DFT results

Crystal  Symmetry  Method  Isochoric thermal pressure coefficient γV at 300 K calculated with PBEsol [MPa/K]
Heusler Pd2HfAl  Fm-3m  PBEsol  6.40
full-Heusler Fe₂NbAl  Fm3̄m  PBEsol  4.62